[r²SCAN+U] orthorhombic FeCu2YSr2O7 (space group Ima2): V_zz(Cu) = -10.2 ×10²¹ V/m², electric field gradient asymmetry η at the copper nucleus = 0.04, magnitude of C_Q(Cu) = 54.0 MHz, highest ν_NQR(Cu) = 27.0 MHz, V_zz(Fe) = -9.84 ×10²¹ V/m², electric field gradient asymmetry η at the iron nucleus = 0.28
[r²SCAN+rVV10] monoclinic Sn3Te2S (space group C2/c): absorption cross section per unit volume of a small sphere in water from 400 to 700 nm = 8.6 μm²/μm³, absorption cross section per unit volume of a small sphere in water from 700 to 1350 nm = 2.0 μm²/μm³
[r2SCAN meta-GGA] tetragonal Al4Zn3CuY2 (space group P-4m2): yttrium 4d occupation number per atom = 2.4, normalized first moment of the occupied Y 4d projected density of states about E_F = -2.09 eV, copper 3d occupation number per atom = 9.7, normalized first moment of the occupied Cu 3d projected density of states about E_F = -3.42 eV, zinc 3d occupation number per atom = 9.9, normalized first moment of the occupied Zn 3d projected density of states about E_F = -7.79 eV
[r²SCAN+U+rVV10 shifted to the HSE06 gap] orthorhombic MnBaO2I (space group Cmcm): static index of refraction (electronic only) = 1.96, ε_∞ = 3.84, index of refraction at 589 nm = 2.01, long-wavelength birefringence = 0.133, double refraction for 589 nm light = 0.147, Abbe value = 25
[r2SCAN meta-GGA] tetragonal Fe5VHf2B2 (space group P4/mbm): total magnetic moment per atom = 0.03 μB/atom
[r2SCAN meta-GGA] hexagonal In3Cu3Mg2 (space group P63/mcm): resistivity–mean free path product along the worst axis = 13.9 ×10⁻¹⁶ Ω m²
[r2SCAN meta-GGA] trigonal AlScCu2O4 (space group P-3m1): average QTAIM atomic volume of Cu = 14.7 Å^3, average QTAIM atomic volume of Sc = 7.8 Å^3, average QTAIM atomic volume of Al = 3.5 Å^3, average QTAIM atomic volume of O = 12.5 Å^3
[r²SCAN+rVV10 shifted to the HSE06 gap] trigonal SnPb2As2S6 (space group P-3): static index of refraction (electronic only) = 3.12, ε_∞ = 9.71, index of refraction at 589 nm = 3.62, long-wavelength birefringence = 0.044, double refraction for 589 nm light = 0.411, E_onset (direct absorption, α = 1/μm) = 1.77 eV
[r2SCAN meta-GGA] orthorhombic Rh4Mg4La3 (space group Immm): spectral width of the indefinite-permittivity range = 0.00 eV, ⟨ε_2^inter⟩ (800–2500 nm) = 39
[r2SCAN meta-GGA] tetragonal Ag2CaBa (space group P4/mmm): imaginary part of the dielectric constant due to interband transitions at 0.5 eV = 42, imaginary part of the dielectric constant due to interband transitions at 0.75 eV = 26, imaginary part of the dielectric constant due to interband transitions at 1 eV = 14, imaginary part of the dielectric constant due to interband transitions at 1.25 eV = 5.6, imaginary part of the dielectric constant due to interband transitions at 1.5 eV = 4.3, imaginary part of the dielectric constant due to interband transitions at 2 eV = 11
[r2SCAN meta-GGA] monoclinic AuPtLa2 (space group P21/m): formation energy per atom = -1.09 eV atom⁻¹
[r2SCAN meta-GGA] tetragonal Be2Pm2GeO7 (space group P-421m): CBM effective mass = 0.54 m0
[r²SCAN+rVV10] rhombohedral LaCsS2 (space group R-3m): average QTAIM atomic volume of Cs = 37.8 Å^3, average QTAIM atomic volume of La = 21.7 Å^3, average QTAIM atomic volume of S = 34.9 Å^3
[r2SCAN meta-GGA] hexagonal Co3ScB2 (space group P6/mmm): shortest Co–B distance = 2.03 Å, shortest Sc–B distance = 2.84 Å
[r2SCAN meta-GGA] tetragonal Ga2Au2Sr (space group P4/nmm) (remark: metallic, and in good metals electrons carry most of the heat): κ_e (Wiedemann–Franz, 300 K) = 25 W/mK, B/G = 3.24, longitudinal sound velocity = 3.37 km s⁻¹, v_t = 1.58 km s⁻¹, Debye sound velocity v_D = 1.77 km s⁻¹, θ_D = 190 K, κ_L,min = 0.47 W/mK
[r²SCAN+rVV10] orthorhombic InBiS (space group Pnma): shear elastic modulus = 17.9 GPa, Young's modulus of elasticity = 45.1 GPa, Poisson's ratio σ = 0.26, density = 6.84 g cm⁻³, K = 28.9 GPa, universal anisotropy factor A_U = 1.3